Calculated properties

Calculations on the recoil ejection of AlF from the surface of fluorinated α-Al2O3(0001), with 15.3 bridging F per nm², then modified (O replaced by 2 F: 0.7 per nm²) (kick along the outward normal to the group AlF as a whole with ligands that it shared with its neighbours, which has 2 Al-O, 3 Al-F and 1 F-Al bonds to the surface and whose Al lies 3.50 Å below the highest atom, 1.37 nm² cell at 0 K, one trajectory after a recoil of 13.75 eV, the departing fragment being the kicked atoms with any ligands that hung on them, less any that have broken away) with r2SCAN molecular dynamics (remark: may be off, as the trajectory didn't conserve energy well) yield a Δz(t = 81.6 fs) of the outgoing fragment of 3.53 Å, a Δz(t = 102.02 fs) of the outgoing fragment of 4.04 Å, a Δz(t = 131.64 fs) of the outgoing fragment of 4.52 Å, a Δz(t = 165.58 fs) of the outgoing fragment of 5.01 Å and a Δz(t = 365.52 fs) of the outgoing fragment of 5.52 Å.
Calculations on the recoil ejection of HfF from the surface of rearranged form of amorphous HfO2 with F, then modified (O replaced by 2 F: 3.3 per nm²) (kick along the outward normal to the group HfF as a whole, which has 1 Hf-O and 5 Hf-F bonds to the surface and whose Hf lies 2.21 Å below the highest atom, 1.19 nm² cell at 0 K, one trajectory after a recoil of 15.31 eV, the departing fragment being the kicked atoms with any ligands that hung on them, less any that have broken away) with r2SCAN molecular dynamics (remark: may be off, as the trajectory didn't conserve energy well; a learned potential made the glass) yield a Δz(t = 140.55 fs) of the outgoing fragment of 3.51 Å, a Δz(t = 164.54 fs) of the outgoing fragment of 4.02 Å, a Δz(t = 188.53 fs) of the outgoing fragment of 4.56 Å, a Δz(t = 209.53 fs) of the outgoing fragment of 5.01 Å and a Δz(t = 236.53 fs) of the outgoing fragment of 5.55 Å.
Calculations on the recoil ejection of SiI from the surface of H-capped Si(111) (one H per first-layer Si) functionalized with 2.6 I per nm² by displacement of H (kick along the outward normal to the group SiI as a whole, which has 3 Si-Si bonds to the surface and whose Si lies 2.48 Å below the highest atom, 1.15 nm² cell at 0 K, one trajectory after a recoil of 29.13 eV, the departing fragment being the kicked atoms with any ligands that hung on them, less any that have broken away) with r2SCAN molecular dynamics yield a Δz(t = 65.32 fs) of the outgoing fragment of 3.53 Å.
Calculations on the recoil ejection of Zr from the surface of bare monoclinic ZrO2(-111) slab (kick along the outward normal to the Zr atom, which has 6 Zr-O bonds to the surface and lies 0.90 Å below the highest atom, 1.33 nm² cell at 0 K, one trajectory after a recoil of 18.23 eV, the departing fragment being the kicked atoms with any ligands that hung on them, less any that have broken away) with r2SCAN molecular dynamics yield a Δz(t = 8.68 fs) of the outgoing fragment of 0.53 Å, a Δz(t = 18.25 fs) of the outgoing fragment of 1.06 Å, a Δz(t = 27.19 fs) of the outgoing fragment of 1.51 Å, a Δz(t = 39.89 fs) of the outgoing fragment of 2.04 Å, a Δz(t = 55.11 fs) of the outgoing fragment of 2.53 Å and a Δz(t = 77.9 fs) of the outgoing fragment of 3.01 Å.
With r2SCAN molecular dynamics, we obtain for the recoil ejection of Si(NH2) from the surface of structurally reorganized variant of NH2- and NH-bearing amorphous Si3N4 (kick along the outward normal to the group Si(NH2) as a whole, which has 3 Si-N bonds to the surface and whose Si lies 2.25 Å below the highest atom, 1.16 nm² cell at 0 K, one trajectory after a recoil of 15.18 eV, the departing fragment being the kicked atoms with any ligands that hung on them, less any that have broken away) (remark: a learned potential made the glass) a Δz(t = 132.42 fs) of the outgoing fragment of 3.51 Å and a Δz(t = 186.79 fs) of the outgoing fragment of 4.01 Å.
Calculations on the recoil ejection of Cu from the surface of copper (111) (clean starting surface, added hydrogen coverage 27.3 nm⁻²) (kick along the outward normal to the Cu atom, which has 9 Cu-Cu and 4 Cu-H bonds to the surface and lies 0.98 Å below the highest atom, 0.66 nm² cell at 0 K, one trajectory after a recoil of 6.027 eV, the departing fragment being the kicked atoms with any ligands that hung on them, less any that have broken away) with r2SCAN molecular dynamics (remark: may be off, as the trajectory didn't conserve energy well) yield a Δz(t = 13.58 fs) of the outgoing fragment of 0.58 Å, a Δz(t = 24.33 fs) of the outgoing fragment of 1.03 Å, a Δz(t = 37.48 fs) of the outgoing fragment of 1.56 Å, a Δz(t = 50.68 fs) of the outgoing fragment of 2.05 Å, a Δz(t = 66.08 fs) of the outgoing fragment of 2.55 Å and a Δz(t = 83.69 fs) of the outgoing fragment of 3.04 Å.
With r2SCAN molecular dynamics, we obtain for the recoil ejection of GeF from the surface of fluorinated rutile GeO2(110), with 5.6 terminal F and 5.6 bridging F per nm² (kick along the outward normal to the group GeF as a whole with ligands that it shared with its neighbours, which has 4 Ge-O, 1 Ge-F and 1 F-Ge bonds to the surface and whose Ge lies 1.96 Å below the highest atom, 1.07 nm² cell at 0 K, one trajectory after a recoil of 18.0 eV, the departing fragment being the kicked atoms with any ligands that hung on them, less any that have broken away) a Δz(t = 101.33 fs) of the outgoing fragment of 3.51 Å.